{"formula": "Si2H6 adsorbed on a Ru(0001) slab already carrying 3.1 Me-amd per nm²", "case": "1.59 nm² cell, Me-amd: N,N'-dimethylacetamidinate", "xc": "rev-vdW-DF2", "remark": "an adsorbed state may be short-lived; only a state on top of the layer, and a chemisorbed one may have been missed; it may split as it lands", "longest Si-H bond length in the adsorbate [Å]": 1.50, "r(Si–Si) within the adsorbate [Å]": 2.34}
{"formula": "SiH3N(CH3)2 adsorbed on Ni/Si-terminated NiSi(111) precovered with 0.6 iPr-dad per nm²", "case": "1.54 nm² cell, iPr-dad: 1,4-diisopropyl-1,4-diazabutadiene", "xc": "rev-vdW-DF2", "remark": "an adsorbed state may be short-lived", "longest Si-H bond length in the adsorbate [Å]": 1.80}
{"formula": "SiH4/CO-covered tetragonal WSi2(112) (Si-terminated, 9.6 CO/nm²)", "case": "slab cell with a surface area of 1.24 nm²", "xc": "rev-vdW-DF2", "remark": "the surface itself rearranges; the layer rearranges into a lower form than its reference; the layer has a lower arrangement that the search missed; the search may have missed a lower arrangement of the layer; may include a further rebuilding of the surface; the layer is metastable", "longest Si-H bond length in the adsorbate [Å]": 1.52}
{"formula": "SiH3Cl on Si-terminated CoSi2(111) pre-covered with 3.4 EtCp nm⁻²", "case": "slab cell with a surface area of 1.49 nm²", "xc": "rev-vdW-DF2", "remark": "the layer has a lower arrangement that the search missed", "longest Si-H bond length in the adsorbate [Å]": 1.49, "Si-Cl bond length of the adsorbed species [Å]": 2.08}